HfZrTiPd2Ni2As4 [Pm] by PBEsol → V/N 16.1 A^3/atom
Ta4AuC2As [#187] by r2SCAN → V/N 14.5 A^3/atom
ZnCd3Te4 [#215] by r2SCAN → V/N 33.5 A^3/atom
NiSn2 [Pnma] by r²SCAN+rVV10 → V/N 19.7 A^3/atom
LaPu2B6C3 [#166] by PBEsol (remark: not the ground state) → V/N 11.4 A^3/atom
Ag2Sb2SeS5 [#8] by r2SCAN → V/N 25.0 A^3/atom
ScPbIO6 [P312] by MACE-MPA-0 (machine-learned potential) → V/N 15.4 A^3/atom
V4Rh5 [I4/mmm] by r2SCAN → V/N 13.5 A^3/atom